Simulation summary

Ca2Au3Sb3O8 (space group R32) by DFT-PBE => volume 15.3 Å³ per atom
Sn4C3Ge (space group P-4m2) by DFT-PBEsol => lowest optical phonon at the zone centre (negative if imaginary) 48.76 cm⁻¹
titanium aluminum oxide TiAlO₃ (space group #161) by DFT (r2SCAN) => energy of formation -3.16 eV per atom
SnGeSi₂O₈ (space group #6) by DFT-PBE => shortest distance from O to its first shell of neighbours 1.806 Å, longest distance from O to its first shell of neighbours 2.111 Å